Calculated properties

formula, space group, method, "E_mix (ref. Cu2ZnSnS4 and Cu2ZnSnSe4, both I-4) [meV atom⁻¹]"
Cu2ZnSnSe2S2, "P1, triclinic", PBEsol, 2.422